formula & case & theory & remark & result \\
\hline
bare bixbyite In2O3(111) & surface In atom (bonded to 5 O, and to O of the adsorbate; 1.1 Å below the adsorbate-free surface's top heavy atom) beside intact adsorbed MoO2Cl2, coverage 0.56 per nm² & PBEsol ΔSCF on r²SCAN+rVV10 geometries & its lab check passed, but had no case like this; at best metastable, as a reacted form is lower & core-level In 3d5/2 binding-energy shift (relative to the substrate's own line) 0.48 eV \\
amorphous HfO2 with 6.7 F per nm² & In atom (bonded to 3 C, and to O of the surface) of intact adsorbed InMe3, coverage 0.84 per nm² & PBEsol ΔSCF on r²SCAN+rVV10 geometries & not checked against measurements; one small patch, and a learned potential made the glass; the surface is metastable, as it has a lower form & core-level In 3d5/2 binding-energy shift (relative to In bonded to 3 C in gaseous InMe3) -0.59 eV \\